{"formula": "clean RuAl(110) surface", "case": "ordered monolayer of the sulfonic acid C8H18O3S (R-SO3H → RSO3* + ½ H2, R = octyl), Γ = 3.19 molecules nm⁻², 2/cell", "xc": "rev-vdW-DF2", "remark": "not checked against measurements; r2SCAN+rVV10's magnetism here may be an artefact", "per-molecule reaction energy ΔE_r (from the uncoated surface and gaseous reactant, ΔE_r < 0 favorable) [eV]": -2.14, "reaction energy per unit area relative to the uncoated surface and gas-phase molecules (negative = favorable) [eV/nm²]": -6.8, "work function of the bare surface [eV]": 4.95}